First-principles data

crystal & space group & functional & result \\
\hline
DyPdZn & P-62m & DFT (r2SCAN) & Re(ε) at 633 nm -7.1; absorptive part ε$_2$ of the complex permittivity for 633 nm light 12 \\
niobium(V) oxide & P1 & r²SCAN shifted to the HSE06 gap & n(589 nm) at 31° from the b axis 2.21; n (λ = 589 nm, E at 16° to c) 2.22; refractive index at 589 nm in a direction 22° from the a axis 2.24 \\
CrF$_4$Sn & C2/c & r²SCAN+U & net magnetization 0.7 μ_B/atom \\
YMnSi2 & Pnma & DFT (r2SCAN) & bare plasma frequency ω$_{pl}$ 2.04 eV; Fermi velocity v$_F$ (rms) 2.12 ×10⁵ m/s; ρ$_0$ × λ 27.9 ×10⁻¹⁶ Ω m²; minimum plasma frequency 1.90 eV; ω$_p$,max 2.16 eV; resistivity scaling figure of merit ρλ for the best axis 25.4 ×10⁻¹⁶ Ω m² \\